Simulation summary

[DFT-r2SCAN] PdNb3 (space group P4/mmm): atomic volume = 17.2 Å³ per atom